Crystal, Symmetry, Method, Total magnetic moment per atom [μB per atom]
Al2PrSi2, "P-3m1, no. 164", PBEsol+SOC, 0.5